crystal	symmetry	case	method	remark	result
H interstitial in amorphous In-Ga-Sn-O (In:Ga:Sn = 4:1:1)	-	Fermi level at the conduction band minimum, against ½H2	DFT-r2SCAN	a learned potential made the glass; the activation energy is too high, to judge by measurements on In-Ga-Zn oxides	standard deviation over samples of the lowest formation energy plus long-range migration barrier (charge +1) 0.05 eV
4H-SiC	-	pair made of a vanadium-for-silicon substitution and a boron-for-carbon substitution, 4H polytype, charge -1, spin 1/2, on the quasi-cubic site of C and the quasi-cubic site of Si, about Cs symmetry, nucleus: C with 3 Si at 1.85 to 1.87 Å and 1 V at 1.97 Å, 1.97 Å from the atom with the most spin	DD-PBE0 on HSE06 geometries	a mean over unlike nuclei or directions; sensitive to the k-mesh	isotropic ¹³C hyperfine coupling a -17.0 MHz; axial ¹³C hyperfine coupling b (A∥ = a + 2b) -0.85 MHz; net spin on the atom (in its Voronoi cell) -0.006 electrons
YAG (Y3Al5O12)	Ia-3d	Nb on Y's site, with the pure elements as reservoirs	r2SCAN with HSE06 band edges	not checked against measurements	formation energy with Fermi level in mid gap 3.64 eV; most stable charge with Fermi level in mid gap 1 e
monoclinic HfO$_2$(001) film on an amorphous SiO$_2$ substrate	-	Hf atom (bonded to 7 O at 2.04 to 2.48 Å; 4.6 Å from the defect's centre; 1.2 Å into the monoclinic HfO2 from the interface) at interstitial H (charge +1; 0.6 Å into the amorphous SiO2 from the interface) in a stack	DFT-HSE06	one small model of the interface	intrinsic-atomic-orbital (IAO) charge of Hf (ground state) 1.58 e
the first intermediate in the aqueous cleavage of the Ge-N bond of GeF3-NH2 (a cluster model of the oxidised surface of a nitride of Ge) by HF with H3O⁺	-	3 further explicit waters, etchant at 1 mol/L, its parts already together, associative path; at this point: adduct	ωB97M-V/SMD//B3LYP-D4	-	Ge-N Wiberg bond order (bond to the leaving group) 0.79; intrinsic atomic orbital charge on the central Ge 1.88 e; intrinsic atomic orbital charge on the leaving N -0.92 e
gaseous Co(CO)(NO)(thf)	-	name: carbonyl(nitrosyl)(tetrahydrofuran)cobalt	G0W0@ωB97X-D3(BJ)//ωB97X-D3(BJ)	not checked against measurements; spin-contaminated	binding energy of occupied level 1 (counted from the highest, with levels of like energy grouped) 7.0 eV; binding energy of occupied level 2 (counted from the highest, with levels of like energy grouped) 7.3 eV; binding energy of occupied level 3 (counted from the highest, with levels of like energy grouped) 7.4 eV; binding energy of occupied level 4 (counted from the highest, with levels of like energy grouped) 7.4 eV; binding energy of occupied level 5 (counted from the highest, with levels of like energy grouped) 7.7 eV; binding energy of occupied level 6 (counted from the highest, with levels of like energy grouped) 8.3 eV
clean InP(110)	-	S atom (bonded to 2 H, and to In of the surface) of intact adsorbed H2S, coverage 0.68 per nm²	r2SCAN on r2SCAN+rVV10 geometries	-	Bader charge of S (ground state) -0.12 e; Bader charge of S (with the core hole, counting its charge) -0.17 e; adsorbate's gain of Bader electrons with the core hole (which overstates the charge transfer) 0.47
gaseous GaH3(AsH3)	-	name: (arsine)trihydridogallium	binary-encounter-Bethe (BEB) theory on G0W0 levels//ωB97X-D3(BJ)	not checked against measurements	total electron-impact ionization cross section at 12 eV 0.565 Å²; total electron-impact ionization cross section at 15 eV 1.89 Å²; total electron-impact ionization cross section at 20 eV 4.43 Å²; total electron-impact ionization cross section at 30 eV 7.55 Å²; total electron-impact ionization cross section at 50 eV 9.64 Å²; total electron-impact ionization cross section at 70 eV 9.82 Å²
β-Si3N4(0001) with 6.0 NH2 and 6.0 NH per nm²	-	reaction N-H* + Cu(hfac)2 → N-Cu(hfac)* + Hhfac (first ligand exchange), 1.50 nm² cell	r2SCAN+rVV10	this method missed its lab check on barriers; the path ends above the lowest product, and the step's own rise may be far lower	overall barrier (largest rise from any state to a later one, desorption included) 1.96 eV
IrO2	P42/mnm	S migration by the interstitial mechanism, at rest S takes a site of O and pushes that atom out	r2SCAN+rVV10 on rescaled r2SCAN geometries	not checked against measurements	migration barrier for diffusion in three dimensions (without zero-point energy) 2.30 eV; migration barrier for diffusion in three dimensions (with zero-point energy from r2SCAN) 2.28 eV
hexagonal La$_2$O$_3$	P-3m1, No. 164	chromium-for-lanthanum substitution, charge -2, spin 5/2, about C1 symmetry, nucleus: Cr with 2 O at 2.03 Å, part of the defect and with the most spin	DD-PBE0 on HSE06 geometries	transition-metal guests' couplings missed their lab check; this charge is never the stable one; the ground state is unsure; the orbital term is left out, and may be large	isotropic ⁵³Cr hyperfine coupling a -19.1 MHz; axial ⁵³Cr hyperfine coupling b (A∥ = a + 2b) -0.87 MHz
shorted MFM capacitor with a Pca21 Hf$_{0.5}$Zr$_{0.5}$O$_2$(001) ferroelectric layer and LaNiO$_3$(001) electrodes (LaO termination)	-	8 cation planes thick, ordered alloy, cubic perovskite LaNiO3 strained to fit the film, abrupt single-domain model, polarization counted from cubic fluorite	LDA on r2SCAN+rVV10 geometries	the same calculation in r2SCAN+rVV10 missed its lab check; the electrode is strained by up to 6.2%; an electrode reconstructed; includes any change in the interface's bonding	change in the electron barrier on polarization switching (pointing away from the electrode minus toward it) 0.38 eV
the aqueous cleavage of the Si-Ge bond of Si(OH)2-Ge on an edge of a ten-atom cage cut from silicon and capped with H, as on a (100) face, with Si elsewhere (a cluster model of SiGe) by F⁻	-	3 further explicit waters, etchant at 1 mol/L, associative path	ωB97M-V/SMD//B3LYP-D4	this method missed its lab check; ωB97M-V's barriers for Ge and SiGe are far above those from measured etch rates	Gibbs energy barrier at 25 °C (largest rise from the reactants or any minimum reached first) 34.1 kJ/mol; log10 of the Eyring rate per bond in s⁻¹ (25 °C, 1 mol/L of etchant) 6.8; log10 of the second-order Eyring rate constant per bond in L mol⁻¹ s⁻¹ (25 °C, dilute limit) 6.8
ordered In$_{0.5}$Al$_{0.5}$P	P-4m2, No. 115	hafnium-for-indium substitution	DFT-r2SCAN	-	distance from the Hf atom to its nearest neighbour, P (charge +1) 2.52 Å; displacement of the Hf atom from the lattice site (charge +1) 0.02 Å; distance from the Hf atom to its nearest neighbour, P (charge 0) 2.50 Å; displacement of the Hf atom from the lattice site (charge 0) 0.03 Å
a-InGaZnO (In:Ga:Zn = 2:1:2)	-	O atom (bonded to 1 In, 1 Ga and 1 Zn; to 1 Ga and 2 Zn without the defect; 2.45 Å from the defect) at interstitial H (charge +1; as a hydroxyl; nearest metals Ga at 2.5 Å, Ga at 2.5 Å, Zn at 2.6 Å, In at 2.7 Å and In at 2.7 Å)	HSE06 on r2SCAN geometries	such values missed their lab check; a learned potential made the glass; includes a lasting rearrangement of the glass	quadrupole coupling C_Q of ¹⁷O 4.58 MHz
wurtzite AlN	P63mc	Zr on Al's site next to interstitial N, charge -1, spin 1/2, about C1 symmetry, nucleus: Al with 5 N at 1.93 to 2.01 Å, 3.76 Å from the atom with the most spin	DFT-HSE06	this charge is never the stable one	quadrupole coupling eQVzz/h of ²⁷Al 2.09 MHz; field-gradient asymmetry η 0.23; net spin on the atom (in its Voronoi cell) 0.017 electrons; net s spin on the atom (in its PAW sphere) 0.001 electrons; net p spin on the atom (in its PAW sphere) 0.007 electrons; net d spin on the atom (in its PAW sphere) 0.007 electrons